Simulation summary

DD-RSH-CAM run on MgHfTiO5 (magnesium hafnium titanium oxide) (Cmc21, No. 36), ε_biax = +2.4% in the (001) plane finished: calculated E_g (direct) = 6.450 eV
r2SCAN+rVV10 run on BaSrHgSn intermetallic (F-43m, No. 216) finished: calculated E_g (direct) = 0.550 eV
GW (G0W0@PBE) run on GeClI (Pnma, No. 62) finished: calculated E_g (direct) = 3.589 eV
HSE06+D3(BJ) run on C8H5ClAs4 (P-1, No. 2) finished: calculated E_g (direct) = 2.131 eV
DFT-r2SCAN run on ScCuV2O7 (scandium copper vanadium oxide) (C2, No. 5) finished: calculated E_g (direct) = 0.871 eV
MN12-SX run on Hg3ZnSe3Te (Pmm2) finished: calculated E_g (direct) = 0.166 eV
evGW@r2SCAN run on Rb3AlF6 (I4/m) finished: calculated E_g (direct) = 11.46 eV
optB88-vdW run on Cd5MgS3Te3 (P3m1, No. 156) (remark: doubtful: the gap is so narrow that the bands may be crossed or inverted) finished: calculated E_g (direct) = 0.139 eV